Calculated properties

Task: estimate the r²SCAN result for CsRbW2O6F2 [P1].
Answer: energy of formation -2.6 eV per atom